| compound | case | method | remark | energy of dissociation at 0 K [eV] |
|---|---|---|---|---|
| gas-phase dissociation Ni(EtCp)F⁻ → NiF + EtCp⁻ | - | ωB97M-V//ωB97X-D3(BJ) | not checked against measurements; the double hybrid and the other functionals disagree | 3.04 |
| the gas-phase dissociation CH3CHF2⁺ → CHF2CH2⁺ (rearranged) + H | parent molecule: 1,1-difluoroethane | ωB97M-V//ωB97X-D3(BJ) | not checked against measurements | 0.36 |
| dissociation of InOBr⁻ into InO and Br⁻ in the gas phase | - | ωB97M-V//ωB97X-D3(BJ) | not checked against measurements | 1.45 |
| the gas-phase dissociation 1-C4H8⁺ → CH2CHCH2CH2⁺ (rearranged) + H | parent molecule: 1-butene | ωB97M-V//ωB97X-D3(BJ) | not checked against measurements | 1.57 |
| the gas-phase dissociation SiF3(NEt2)⁻ → SiF3 + NEt2⁻ | - | ωB97M-V//ωB97X-D3(BJ) | not checked against measurements; the ion is at best metastable; a dipole-bound anion wouldn't show in this basis | 3.09 |
| the gas-phase dissociation SiMe2(OSiMe3)⁺ → SiMe2⁺ + OSiMe3 | - | ωB97M-V//ωB97X-D3(BJ) | not checked against measurements | 6.54 |
| gas-phase dissociation HfCpH2⁺ → HfH2⁺ + Cp | - | ωB97M-V//ωB97X-D3(BJ) | not checked against measurements | 5.50 |
| the gas-phase dissociation ReOF2⁺ → ReF2⁺ + O | - | ωB97M-V//ωB97X-D3(BJ) | not checked against measurements; a ground state's spin is unsure | 6.16 |
| gas-phase dissociation ZnH(tBu)⁻ → Zn(tBu) + H⁻ | - | ωB97M-V//ωB97X-D3(BJ) | not checked against measurements; the ion is at best metastable | 2.12 |
| the gas-phase dissociation TiF(OH)⁺ → TiF + OH⁺ | - | ωB97M-V//ωB97X-D3(BJ) | not checked against measurements | 10.92 |
| the gas-phase dissociation SnCl2(OH)2⁻ → SnCl(OH)2⁻ + Cl | - | ωB97M-V//ωB97X-D3(BJ) | not checked against measurements | 2.21 |
| the gas-phase dissociation SiCl4(NHMe2)⁺ (in loosely held pieces) → SiCl4⁺ + HNMe2 | - | ωB97M-V//ωB97X-D3(BJ) | not checked against measurements | 3.54 |